According to r2SCAN meta-GGA, the Pd_In defect in bixbyite indium oxide (In site type: 6 × O at mean 2.18 Å, spin polarization 0 μB at q = +1 and 1 μB at q = 0) (remark: one charge would lose its carrier to a band; the host also self-traps holes; such values missed their lab check) has a luminescence band width at 0 K for capture of a hole by the defect with charge 0 of 0.48 eV.